According to ωB97M-V//r²SCAN+rVV10, the reaction [C4H9O3P]H* + Mo(NtBu)2(NMe2)2 → [C4H9O3P]Mo(NtBu)2(NMe2)* + HNMe2 (Mo(NtBu)2(NMe2)2 = bis(tert-butylimido)bis(dimethylamido)molybdenum) at a full inhibitor layer of butylphosphonic acid (bound by BuPO3H2 + OH* → PC4H10O3* + H2O; 3.4 per nm²) on amorphous SiO₂ film surface with an areal OH density of 4.1/nm² (1.45 nm² cell) (remark: not checked against measurements; from a constrained structure, not a true saddle; one patch of a glass that a learned potential made; the slab has a lower form) has a saddle-point energy relative to the isolated reactants of -1.07 eV. According to DD-RSH-CAM, a substitutional Ru impurity at the Al site in zinc-blende AlAs has a nearest-neighbour distance d_NN of Ru (neighbour: As), charge -2 of 2.46 Å and a distance of the Ru atom from the lattice site, charge -2 of 0.01 Å.